Calculated properties

Within r²SCAN+rVV10, a Hf atom occupying a Nb lattice site in K₂TaNbO₆ (space group No. 160) (1 in 4) (remark: doubtful: it includes the strain energy of another functional's geometry) is found to have a substitution energy E_sub of -0.02 eV.

Within PBE+D3(BJ), a C atom occupying a N lattice site (site 2 of 6) in AlInN₂ (space group No. 156) (1 in 24) (remark: doubtful) is found to have a substitution energy E_sub of 3.19 eV.